DFT results

Within r2SCAN meta-GGA, Co2ThY (No. 109) is found to have a maximum spin polarization of the current over all directions of 2 %, a maximum altermagnetic spin splitting of 0.49 eV, an average altermagnetic spin splitting of 0.085 eV and an energy of the lowest non-altermagnetic order relative to the lowest altermagnetic order of 14.0 meV per magnetic atom.
alluaudite Na2MnFe2P3O12 was studied in r²SCAN+U (remark: not an altermagnet), where its maximum spin polarization of the current over all directions equals 0.00 %, its maximum altermagnetic spin splitting equals 0.00 eV and its average altermagnetic spin splitting equals 0.000 eV.